Relaxed structures from a DFT study of H at the coincidence interface of Cu(111) with Mo(110)

They can include metastable forms and reference structures, such as a clean host or a free molecule. Learned potentials proposed many of the starting structures, and made any amorphous part.

A periodic cell (Cu120HMo64), relaxed in r2SCAN with the first 36 atoms held:
185
Lattice="0 8.7579 0 -12.641 0 0 0 0.8356 21.565" pbc="T T T"
Mo -6.315 2.21 18.606
Mo -3.156 2.21 18.606
Mo -12.635 2.297 18.583
Mo -9.477 2.297 18.583
Mo -7.895 4.444 18.608
Mo -4.735 4.381 18.596
Mo -1.576 4.444 18.608
Mo -11.056 4.502 18.569
Mo -6.315 6.589 18.606
Mo -3.156 6.589 18.606
Mo -12.635 6.676 18.583
Mo -9.477 6.676 18.583
Mo -7.895 8.823 18.608
Mo -4.735 8.76 18.596
Mo -1.576 8.823 18.608
Mo -11.056 8.881 18.569
Cu -12.337 0.943 20.82
Cu -9.775 0.943 20.82
Cu -4.735 1.408 20.832
Cu -11.056 3.079 20.787
Cu -12.337 5.322 20.82
Cu -9.775 5.322 20.82
Cu -4.735 5.787 20.832
Cu -11.056 7.458 20.787
Cu -7.267 1.236 20.907
Cu -2.204 1.236 20.907
Cu -8.517 3.266 20.888
Cu -0.954 3.266 20.888
Cu -6.01 3.55 20.863
Cu -3.46 3.55 20.863
Cu -7.267 5.615 20.907
Cu -2.204 5.615 20.907
Cu -8.517 7.645 20.888
Cu -0.954 7.645 20.888
Cu -6.01 7.929 20.863
Cu -3.46 7.929 20.863
Cu -12.325 1.746 1.34
Cu -9.783 1.746 1.341
Cu -11.054 3.92 1.324
Cu -12.324 6.124 1.342
Cu -9.783 6.124 1.343
Cu -11.054 8.298 1.324
Cu -7.235 1.849 1.4
Cu -2.232 1.849 1.4
Cu -4.734 1.9 1.39
Cu -8.507 3.983 1.375
Cu -0.96 3.982 1.373
Cu -5.979 4.078 1.399
Cu -3.489 4.077 1.399
Cu -7.236 6.228 1.402
Cu -2.231 6.228 1.401
Cu -4.734 6.28 1.389
Cu -8.507 8.36 1.375
Cu -0.96 8.36 1.373
Cu -5.981 8.456 1.401
Cu -3.487 8.455 1.401
Cu -11.053 1.06 3.388
Cu -8.517 1.09 3.422
Cu -0.947 1.088 3.424
Cu -12.319 3.258 3.398
Cu -9.786 3.259 3.397
Cu -11.053 5.437 3.394
Cu -8.519 5.468 3.427
Cu -0.945 5.467 3.429
Cu -12.318 7.635 3.4
Cu -9.787 7.636 3.399
Cu -5.987 1.128 3.474
Cu -3.475 1.128 3.474
Cu -7.249 3.304 3.453
Cu -4.731 3.323 3.475
Cu -2.214 3.303 3.454
Cu -5.987 5.509 3.471
Cu -3.475 5.508 3.472
Cu -7.251 7.682 3.458
Cu -4.731 7.701 3.476
Cu -2.211 7.681 3.459
Cu -12.306 0.345 5.456
Cu -9.788 0.345 5.457
Cu -7.259 0.386 5.517
Cu -4.726 0.413 5.549
Cu -2.193 0.388 5.516
Cu -11.047 2.532 5.451
Cu -8.522 2.553 5.478
Cu -5.989 2.596 5.538
Cu -3.463 2.597 5.538
Cu -0.931 2.555 5.478
Cu -12.305 4.723 5.467
Cu -9.789 4.723 5.467
Cu -7.256 4.767 5.513
Cu -4.726 4.793 5.545
Cu -2.196 4.769 5.513
Cu -11.047 6.905 5.458
Cu -8.528 6.931 5.488
Cu -0.925 6.932 5.488
Cu -5.99 6.975 5.539
Cu -3.462 6.976 5.539
Cu -12.303 1.787 7.512
Cu -9.786 1.786 7.512
Cu -11.044 3.955 7.544
Cu -8.534 4.008 7.537
Cu -0.914 4.008 7.539
Cu -12.292 6.153 7.541
Cu -9.796 6.152 7.54
Cu -11.044 8.321 7.522
Cu -8.543 8.385 7.543
Cu -0.905 8.386 7.544
Cu -7.265 1.872 7.567
Cu -4.725 1.931 7.618
Cu -2.184 1.873 7.569
Cu -5.994 4.107 7.598
Cu -3.456 4.107 7.6
Cu -7.269 6.252 7.568
Cu -4.725 6.31 7.617
Cu -2.18 6.253 7.571
Cu -5.995 8.484 7.601
Cu -3.454 8.484 7.603
Cu -11.045 0.96 9.52
Cu -8.505 1.077 9.6
Cu -0.941 1.078 9.601
Cu -12.328 3.157 9.631
Cu -9.76 3.156 9.628
Cu -7.256 3.415 9.625
Cu -2.189 3.416 9.627
Cu -8.507 5.451 9.601
Cu -0.939 5.451 9.604
Cu -12.32 7.518 9.643
Cu -9.769 7.518 9.642
Cu -7.262 7.794 9.623
Cu -2.183 7.796 9.625
Cu -5.999 1.353 9.692
Cu -3.446 1.354 9.692
Cu -4.721 3.594 9.719
Cu -11.044 5.29 9.671
Cu -5.999 5.733 9.691
Cu -3.444 5.734 9.691
Cu -4.721 7.974 9.725
H -11.044 0.627 11.154
Mo -7.876 2.235 11.908
Mo -4.724 2.189 11.946
Mo -1.568 2.238 11.91
Mo -11.042 2.337 11.924
Mo -6.3 4.387 11.933
Mo -3.15 4.388 11.934
Mo -12.627 4.47 11.9
Mo -9.46 4.468 11.898
Mo -11.043 6.647 11.925
Mo -7.869 6.607 11.901
Mo -4.724 6.563 11.947
Mo -1.577 6.611 11.903
Mo -9.409 8.818 11.933
Mo -6.304 8.765 11.931
Mo -3.145 8.768 11.933
Mo -0.038 8.818 11.934
Mo -6.31 2.219 14.146
Mo -3.147 2.219 14.146
Mo -12.629 2.268 14.128
Mo -9.469 2.267 14.128
Mo -7.89 4.431 14.136
Mo -1.568 4.432 14.136
Mo -11.049 4.467 14.134
Mo -12.631 6.638 14.136
Mo -9.467 6.637 14.136
Mo -6.309 6.597 14.147
Mo -3.148 6.597 14.147
Mo -11.049 8.84 14.141
Mo -7.887 8.806 14.14
Mo -1.57 8.806 14.139
Mo -4.728 4.399 14.153
Mo -4.729 8.779 14.151
Mo -7.89 2.248 16.38
Mo -4.729 2.214 16.388
Mo -1.569 2.249 16.38
Mo -11.051 2.283 16.365
Mo -6.311 4.413 16.386
Mo -3.148 4.414 16.387
Mo -12.631 4.461 16.373
Mo -9.469 4.46 16.373
Mo -7.89 6.626 16.381
Mo -4.73 6.593 16.388
Mo -1.569 6.627 16.382
Mo -11.05 6.661 16.367
Mo -12.632 8.841 16.371
Mo -9.468 8.84 16.372
Mo -6.31 8.792 16.387
Mo -3.149 8.793 16.389

A periodic cell (Cu120HMo64), relaxed in r2SCAN with the first 36 atoms held:
185
Lattice="0 8.7579 0 -12.641 0 0 0 0.8356 21.565" pbc="T T T"
Mo -6.315 2.21 18.606
Mo -3.156 2.21 18.606
Mo -12.635 2.297 18.583
Mo -9.477 2.297 18.583
Mo -7.895 4.444 18.608
Mo -4.735 4.381 18.596
Mo -1.576 4.444 18.608
Mo -11.056 4.502 18.569
Mo -6.315 6.589 18.606
Mo -3.156 6.589 18.606
Mo -12.635 6.676 18.583
Mo -9.477 6.676 18.583
Mo -7.895 8.823 18.608
Mo -4.735 8.76 18.596
Mo -1.576 8.823 18.608
Mo -11.056 8.881 18.569
Cu -12.337 0.943 20.82
Cu -9.775 0.943 20.82
Cu -4.735 1.408 20.832
Cu -11.056 3.079 20.787
Cu -12.337 5.322 20.82
Cu -9.775 5.322 20.82
Cu -4.735 5.787 20.832
Cu -11.056 7.458 20.787
Cu -7.267 1.236 20.907
Cu -2.204 1.236 20.907
Cu -8.517 3.266 20.888
Cu -0.954 3.266 20.888
Cu -6.01 3.55 20.863
Cu -3.46 3.55 20.863
Cu -7.267 5.615 20.907
Cu -2.204 5.615 20.907
Cu -8.517 7.645 20.888
Cu -0.954 7.645 20.888
Cu -6.01 7.929 20.863
Cu -3.46 7.929 20.863
Cu -12.315 1.745 1.341
Cu -9.774 1.744 1.343
Cu -11.045 3.919 1.324
Cu -12.316 6.124 1.341
Cu -9.774 6.124 1.343
Cu -11.045 8.298 1.326
Cu -7.227 1.847 1.4
Cu -2.222 1.847 1.401
Cu -4.724 1.899 1.39
Cu -8.498 3.98 1.374
Cu -0.951 3.981 1.373
Cu -5.971 4.075 1.399
Cu -3.479 4.075 1.4
Cu -7.226 6.227 1.399
Cu -2.223 6.227 1.401
Cu -4.725 6.278 1.389
Cu -8.499 8.36 1.376
Cu -0.95 8.359 1.375
Cu -5.971 8.455 1.398
Cu -3.478 8.454 1.402
Cu -11.035 1.057 3.393
Cu -8.502 1.087 3.428
Cu -0.927 1.085 3.426
Cu -12.3 3.255 3.398
Cu -9.769 3.257 3.399
Cu -11.034 5.438 3.391
Cu -8.5 5.468 3.423
Cu -0.928 5.466 3.425
Cu -12.3 7.633 3.404
Cu -9.77 7.636 3.403
Cu -5.97 1.125 3.47
Cu -3.456 1.126 3.475
Cu -7.233 3.3 3.455
Cu -4.714 3.319 3.477
Cu -2.196 3.3 3.455
Cu -5.97 5.505 3.469
Cu -3.458 5.506 3.472
Cu -7.233 7.68 3.453
Cu -4.714 7.699 3.474
Cu -2.194 7.679 3.459
Cu -12.278 0.34 5.465
Cu -9.764 0.343 5.472
Cu -7.234 0.381 5.513
Cu -4.701 0.409 5.545
Cu -2.167 0.386 5.519
Cu -11.019 2.526 5.455
Cu -8.502 2.547 5.487
Cu -5.965 2.589 5.538
Cu -3.435 2.594 5.541
Cu -0.902 2.551 5.477
Cu -12.278 4.724 5.457
Cu -9.758 4.724 5.462
Cu -7.232 4.76 5.512
Cu -4.702 4.788 5.544
Cu -2.172 4.766 5.511
Cu -11.019 6.906 5.464
Cu -8.499 6.928 5.484
Cu -0.901 6.928 5.486
Cu -5.965 6.969 5.535
Cu -3.437 6.974 5.538
Cu -12.256 1.77 7.519
Cu -9.763 1.77 7.547
Cu -10.995 3.96 7.517
Cu -8.502 3.994 7.543
Cu -0.883 4.015 7.523
Cu -12.255 6.157 7.536
Cu -9.755 6.151 7.542
Cu -8.507 8.373 7.544
Cu -0.875 8.383 7.543
Cu -7.238 1.857 7.566
Cu -4.692 1.925 7.616
Cu -2.146 1.876 7.574
Cu -5.963 4.095 7.595
Cu -3.427 4.107 7.6
Cu -7.236 6.239 7.563
Cu -4.692 6.306 7.613
Cu -2.152 6.255 7.571
Cu -11.007 8.325 7.551
Cu -5.964 8.475 7.595
Cu -3.423 8.486 7.603
Cu -12.242 3.195 9.513
Cu -8.466 1.04 9.607
Cu -0.895 1.09 9.594
Cu -7.212 3.381 9.62
Cu -2.155 3.439 9.624
Cu -8.46 5.42 9.61
Cu -0.896 5.477 9.594
Cu -12.281 7.534 9.636
Cu -7.214 7.761 9.619
Cu -2.148 7.816 9.632
Cu -11.002 0.897 9.674
Cu -5.959 1.329 9.681
Cu -3.404 1.364 9.697
Cu -9.717 3.126 9.653
Cu -4.688 3.587 9.72
Cu -10.99 5.3 9.661
Cu -5.957 5.709 9.676
Cu -3.405 5.743 9.699
Cu -9.722 7.5 9.653
Cu -4.686 7.965 9.717
H -0.019 2.805 11.098
Mo -7.902 2.242 11.904
Mo -4.74 2.185 11.946
Mo -1.634 2.205 11.938
Mo -11.018 2.273 11.936
Mo -6.318 4.397 11.926
Mo -3.162 4.384 11.938
Mo -12.627 4.503 11.92
Mo -9.471 4.472 11.911
Mo -7.894 6.621 11.905
Mo -4.741 6.563 11.945
Mo -1.578 6.613 11.901
Mo -11.053 6.675 11.909
Mo -9.465 8.847 11.905
Mo -6.315 8.77 11.927
Mo -3.172 8.755 11.933
Mo 0 8.818 11.914
Mo -6.32 2.222 14.143
Mo -12.639 2.26 14.142
Mo -9.476 2.264 14.133
Mo -7.897 4.434 14.135
Mo -1.576 4.431 14.137
Mo -11.058 4.468 14.128
Mo -12.639 6.646 14.135
Mo -9.477 6.647 14.13
Mo -6.319 6.6 14.146
Mo -3.156 6.596 14.148
Mo -11.057 8.839 14.133
Mo -7.897 8.813 14.136
Mo -1.578 8.801 14.143
Mo -3.158 2.214 14.15
Mo -4.737 4.399 14.15
Mo -4.739 8.777 14.151
Mo -7.895 2.25 16.381
Mo -4.737 2.214 16.388
Mo -1.576 2.248 16.382
Mo -11.055 2.283 16.366
Mo -6.317 4.415 16.385
Mo -3.154 4.414 16.387
Mo -12.637 4.463 16.37
Mo -9.475 4.463 16.371
Mo -7.895 6.629 16.38
Mo -4.735 6.593 16.387
Mo -1.575 6.626 16.384
Mo -11.055 6.661 16.367
Mo -12.637 8.841 16.372
Mo -9.474 8.841 16.371
Mo -6.317 8.793 16.385
Mo -3.154 8.792 16.388

A slab (Cu120HMo64), relaxed in r2SCAN with the first 36 atoms held:
185
Lattice="0 8.7579 0 -12.641 0 0 0 0 32.21" pbc="T T F"
Mo -4.735 0.002 13.129
Mo -11.056 0.123 13.102
Mo -7.895 0.065 13.141
Mo -1.576 0.065 13.141
Mo -6.315 2.21 13.139
Mo -3.156 2.21 13.139
Mo -12.635 2.297 13.116
Mo -9.477 2.297 13.116
Mo -7.895 4.444 13.141
Mo -4.735 4.381 13.129
Mo -1.576 4.444 13.141
Mo -11.056 4.502 13.102
Mo -6.315 6.589 13.139
Mo -3.156 6.589 13.139
Mo -12.635 6.676 13.116
Mo -9.477 6.676 13.116
Cu -11.056 3.079 15.319
Cu -11.056 7.458 15.319
Cu -12.337 0.943 15.353
Cu -9.775 0.943 15.353
Cu -7.267 1.236 15.44
Cu -2.204 1.236 15.44
Cu -4.735 1.408 15.365
Cu -8.517 3.266 15.421
Cu -0.954 3.266 15.421
Cu -6.01 3.55 15.396
Cu -3.46 3.55 15.396
Cu -12.337 5.322 15.353
Cu -9.775 5.322 15.353
Cu -7.267 5.615 15.44
Cu -2.204 5.615 15.44
Cu -4.735 5.787 15.365
Cu -8.517 7.645 15.421
Cu -0.954 7.645 15.421
Cu -6.01 7.929 15.396
Cu -3.46 7.929 15.396
H -4.733 0.69 5.376
Mo -6.317 0.037 6.476
Mo -3.16 0.037 6.475
Mo -9.463 0.07 6.497
Mo -0.01 0.069 6.497
Mo -11.054 2.268 6.498
Mo -7.889 2.261 6.506
Mo -4.733 2.263 6.489
Mo -1.576 2.261 6.506
Mo -12.638 4.449 6.491
Mo -9.474 4.45 6.491
Mo -6.321 4.426 6.491
Mo -3.152 4.429 6.492
Mo -11.054 6.643 6.499
Mo -7.892 6.635 6.499
Mo -4.735 6.582 6.51
Mo -1.575 6.633 6.498
Mo -11.056 0.076 8.649
Mo -11.056 4.454 8.65
Mo -7.899 0.058 8.66
Mo -4.735 0.051 8.655
Mo -1.572 0.059 8.66
Mo -6.312 2.248 8.655
Mo -3.157 2.247 8.654
Mo -12.636 2.262 8.652
Mo -9.475 2.261 8.652
Mo -7.894 4.444 8.66
Mo -4.735 4.436 8.669
Mo -1.577 4.444 8.66
Mo -12.634 6.639 8.653
Mo -9.476 6.639 8.653
Mo -6.316 6.622 8.662
Mo -3.152 6.623 8.661
Mo -6.316 0.046 10.91
Mo -3.155 0.046 10.91
Mo -12.639 0.083 10.899
Mo -9.474 0.083 10.899
Mo -4.735 2.225 10.91
Mo -11.056 2.28 10.897
Mo -7.894 2.255 10.909
Mo -1.577 2.255 10.909
Mo -6.315 4.424 10.913
Mo -3.156 4.424 10.914
Mo -12.638 4.462 10.901
Mo -9.474 4.461 10.9
Mo -7.894 6.633 10.91
Mo -4.735 6.607 10.913
Mo -1.576 6.633 10.911
Mo -11.055 6.659 10.896
Cu -11.056 0.358 17.431
Cu -12.325 2.562 17.447
Cu -9.786 2.563 17.448
Cu -11.056 4.737 17.431
Cu -12.325 6.941 17.447
Cu -9.786 6.942 17.447
Cu -8.51 0.42 17.477
Cu -0.959 0.418 17.477
Cu -5.981 0.512 17.495
Cu -3.487 0.511 17.495
Cu -7.238 2.664 17.5
Cu -4.734 2.713 17.484
Cu -2.23 2.663 17.5
Cu -8.51 4.799 17.477
Cu -0.959 4.797 17.477
Cu -5.981 4.89 17.496
Cu -3.487 4.89 17.496
Cu -7.238 7.043 17.5
Cu -2.23 7.042 17.5
Cu -4.734 7.092 17.484
Cu -11.055 1.868 19.506
Cu -8.52 1.894 19.533
Cu -0.948 1.892 19.532
Cu -12.321 4.064 19.512
Cu -9.788 4.066 19.513
Cu -11.055 6.247 19.506
Cu -8.52 6.273 19.533
Cu -0.948 6.271 19.532
Cu -12.321 8.443 19.512
Cu -9.788 8.445 19.513
Cu -5.991 1.923 19.564
Cu -3.478 1.922 19.563
Cu -7.253 4.103 19.555
Cu -4.734 4.114 19.564
Cu -2.215 4.101 19.554
Cu -5.991 6.302 19.564
Cu -3.478 6.301 19.563
Cu -7.253 8.482 19.555
Cu -4.734 8.494 19.564
Cu -2.215 8.48 19.553
Cu -12.319 1.156 21.582
Cu -9.791 1.157 21.584
Cu -7.262 1.175 21.615
Cu -4.735 1.18 21.629
Cu -2.208 1.173 21.612
Cu -11.055 3.343 21.578
Cu -8.527 3.356 21.599
Cu -5.998 3.369 21.626
Cu -3.472 3.368 21.624
Cu -0.943 3.354 21.595
Cu -12.319 5.535 21.582
Cu -9.791 5.536 21.584
Cu -7.262 5.554 21.615
Cu -4.735 5.559 21.629
Cu -2.208 5.552 21.612
Cu -11.055 7.722 21.578
Cu -8.527 7.735 21.599
Cu -5.998 7.748 21.626
Cu -3.472 7.747 21.624
Cu -0.943 7.733 21.595
Cu -11.053 0.42 23.64
Cu -12.317 2.611 23.643
Cu -9.79 2.612 23.645
Cu -11.053 4.799 23.64
Cu -12.317 6.99 23.643
Cu -9.79 6.991 23.645
Cu -8.526 0.427 23.657
Cu -5.998 0.435 23.68
Cu -3.469 0.434 23.679
Cu -0.94 0.426 23.654
Cu -7.262 2.622 23.671
Cu -4.733 2.625 23.683
Cu -2.204 2.62 23.668
Cu -8.526 4.806 23.657
Cu -5.998 4.814 23.68
Cu -3.469 4.813 23.679
Cu -0.94 4.805 23.654
Cu -7.262 7.001 23.671
Cu -4.733 7.004 23.683
Cu -2.204 7 23.668
Cu -11.05 1.879 25.686
Cu -8.527 1.884 25.701
Cu -5.997 1.89 25.721
Cu -3.463 1.89 25.718
Cu -0.934 1.883 25.698
Cu -12.312 4.07 25.688
Cu -9.789 4.07 25.691
Cu -7.263 4.077 25.713
Cu -4.73 4.08 25.722
Cu -2.197 4.077 25.709
Cu -11.051 6.258 25.686
Cu -8.527 6.263 25.701
Cu -5.997 6.269 25.72
Cu -3.463 6.269 25.718
Cu -0.934 6.262 25.697
Cu -12.312 8.449 25.689
Cu -9.789 8.449 25.691
Cu -7.263 8.456 25.713
Cu -4.73 8.46 25.722
Cu -2.197 8.456 25.709

A slab (Cu120HMo64), relaxed in r2SCAN with the first 36 atoms held:
185
Lattice="0 8.7579 0 -12.641 0 0 0 0 32.21" pbc="T T F"
Mo -4.735 0.002 13.129
Mo -11.056 0.123 13.102
Mo -7.895 0.065 13.141
Mo -1.576 0.065 13.141
Mo -6.315 2.21 13.139
Mo -3.156 2.21 13.139
Mo -12.635 2.297 13.116
Mo -9.477 2.297 13.116
Mo -7.895 4.444 13.141
Mo -4.735 4.381 13.129
Mo -1.576 4.444 13.141
Mo -11.056 4.502 13.102
Mo -6.315 6.589 13.139
Mo -3.156 6.589 13.139
Mo -12.635 6.676 13.116
Mo -9.477 6.676 13.116
Cu -11.056 3.079 15.319
Cu -11.056 7.458 15.319
Cu -12.337 0.943 15.353
Cu -9.775 0.943 15.353
Cu -7.267 1.236 15.44
Cu -2.204 1.236 15.44
Cu -4.735 1.408 15.365
Cu -8.517 3.266 15.421
Cu -0.954 3.266 15.421
Cu -6.01 3.55 15.396
Cu -3.46 3.55 15.396
Cu -12.337 5.322 15.353
Cu -9.775 5.322 15.353
Cu -7.267 5.615 15.44
Cu -2.204 5.615 15.44
Cu -4.735 5.787 15.365
Cu -8.517 7.645 15.421
Cu -0.954 7.645 15.421
Cu -6.01 7.929 15.396
Cu -3.46 7.929 15.396
H -12.64 1.629 5.371
Mo -12.636 0.053 6.48
Mo -9.476 0.062 6.5
Mo -6.313 0.053 6.505
Mo -3.154 0.05 6.507
Mo -4.72 2.245 6.504
Mo -11.053 2.283 6.467
Mo -7.902 2.253 6.5
Mo -1.57 2.274 6.471
Mo -9.474 4.447 6.493
Mo -6.314 4.435 6.505
Mo -3.155 4.435 6.499
Mo -12.636 4.49 6.5
Mo -7.891 6.632 6.494
Mo -4.733 6.623 6.498
Mo -1.577 6.641 6.489
Mo -11.048 6.651 6.483
Mo -11.057 0.074 8.643
Mo -12.635 2.264 8.645
Mo -11.053 4.457 8.649
Mo -7.893 0.064 8.656
Mo -4.735 0.053 8.66
Mo -1.573 0.063 8.65
Mo -6.313 2.245 8.659
Mo -9.47 2.267 8.653
Mo -3.158 2.252 8.662
Mo -7.892 4.444 8.657
Mo -4.736 4.434 8.66
Mo -1.578 4.445 8.657
Mo -12.635 6.637 8.659
Mo -9.474 6.64 8.653
Mo -6.313 6.626 8.66
Mo -3.154 6.625 8.662
Mo -6.314 0.046 10.913
Mo -3.153 0.046 10.912
Mo -12.636 0.086 10.898
Mo -9.474 0.083 10.899
Mo -4.733 2.227 10.91
Mo -11.054 2.28 10.893
Mo -7.894 2.254 10.907
Mo -1.576 2.254 10.907
Mo -6.315 4.425 10.911
Mo -3.154 4.425 10.913
Mo -12.637 4.461 10.901
Mo -9.474 4.462 10.901
Mo -7.894 6.634 10.909
Mo -4.734 6.606 10.912
Mo -1.574 6.634 10.91
Mo -11.055 6.66 10.896
Cu -11.056 0.358 17.431
Cu -12.325 2.563 17.447
Cu -9.786 2.564 17.447
Cu -11.056 4.737 17.431
Cu -12.325 6.942 17.447
Cu -9.786 6.943 17.447
Cu -8.51 0.42 17.477
Cu -0.959 0.419 17.477
Cu -5.981 0.512 17.495
Cu -3.487 0.511 17.495
Cu -7.238 2.664 17.5
Cu -4.734 2.713 17.484
Cu -2.23 2.663 17.5
Cu -8.51 4.799 17.477
Cu -0.959 4.797 17.477
Cu -5.981 4.891 17.495
Cu -3.487 4.89 17.495
Cu -7.238 7.043 17.5
Cu -2.23 7.042 17.5
Cu -4.733 7.093 17.484
Cu -11.055 1.869 19.506
Cu -8.52 1.895 19.533
Cu -0.948 1.893 19.532
Cu -12.321 4.065 19.512
Cu -9.788 4.066 19.513
Cu -11.054 6.247 19.506
Cu -8.52 6.274 19.533
Cu -0.948 6.272 19.532
Cu -12.321 8.444 19.512
Cu -9.789 8.445 19.512
Cu -5.991 1.924 19.564
Cu -3.478 1.923 19.563
Cu -7.253 4.103 19.554
Cu -4.734 4.115 19.564
Cu -2.215 4.101 19.553
Cu -5.991 6.303 19.564
Cu -3.478 6.302 19.563
Cu -7.253 8.482 19.554
Cu -4.734 8.494 19.564
Cu -2.215 8.48 19.553
Cu -12.319 1.157 21.581
Cu -9.791 1.158 21.584
Cu -7.262 1.176 21.614
Cu -4.735 1.18 21.628
Cu -2.208 1.174 21.611
Cu -11.055 3.344 21.577
Cu -8.527 3.356 21.598
Cu -5.998 3.37 21.625
Cu -3.472 3.368 21.623
Cu -0.942 3.354 21.595
Cu -12.319 5.536 21.581
Cu -9.791 5.537 21.584
Cu -7.262 5.555 21.614
Cu -4.735 5.559 21.628
Cu -2.208 5.553 21.611
Cu -11.055 7.723 21.577
Cu -8.527 7.735 21.598
Cu -5.998 7.749 21.625
Cu -3.472 7.747 21.623
Cu -0.943 7.733 21.595
Cu -11.053 0.421 23.639
Cu -12.317 2.612 23.642
Cu -9.79 2.612 23.644
Cu -11.053 4.8 23.639
Cu -12.317 6.991 23.642
Cu -9.79 6.991 23.644
Cu -8.526 0.428 23.656
Cu -5.998 0.436 23.679
Cu -3.468 0.435 23.677
Cu -0.94 0.426 23.653
Cu -7.262 2.622 23.67
Cu -4.733 2.626 23.682
Cu -2.204 2.621 23.667
Cu -8.526 4.807 23.656
Cu -5.998 4.815 23.679
Cu -3.469 4.814 23.677
Cu -0.94 4.806 23.653
Cu -7.262 7.001 23.669
Cu -4.733 7.005 23.682
Cu -2.204 7 23.667
Cu -11.051 1.88 25.684
Cu -8.527 1.885 25.699
Cu -5.997 1.891 25.718
Cu -3.463 1.891 25.716
Cu -0.934 1.884 25.695
Cu -12.312 4.071 25.686
Cu -9.789 4.071 25.689
Cu -7.263 4.078 25.711
Cu -4.73 4.081 25.72
Cu -2.198 4.077 25.707
Cu -11.051 6.259 25.684
Cu -8.527 6.264 25.699
Cu -5.997 6.27 25.718
Cu -3.463 6.27 25.716
Cu -0.934 6.263 25.695
Cu -12.312 8.45 25.686
Cu -9.789 8.45 25.689
Cu -7.263 8.457 25.711
Cu -4.73 8.46 25.72
Cu -2.198 8.456 25.707
